First-principles data

| formula | space group | method | result |
|---|---|---|---|
| ordered Cd₀.₂₅Zn₀.₇₅O | P3m1 | r2SCAN | m_e* (∥ ab) 0.17 m_e; electron effective mass along c 0.16 m_e |
| yttrium oxytungstate | P2₁2₁2₁ | r2SCAN | principal EFG component V_zz at the W site 15.2 ×10²¹ V/m²; EFG asymmetry parameter η at the W site 0.65 |